Simulation summary

K3B2Ta2NbO12 [Amm2], neutral O vacancy (site 4 of 7), 40-atom cell, from the pure elements
functional: MACE-MPA-0 (machine-learned potential)
E_form: 5.02 eV

In₂GaAlO₆ [Cm, monoclinic], neutral Al-on-In antisite defect (6-fold site), pure-element reservoirs, 30-atom supercell
functional: PET-MAD-S 1.6 (machine-learned potential)
E_form: -3.31 eV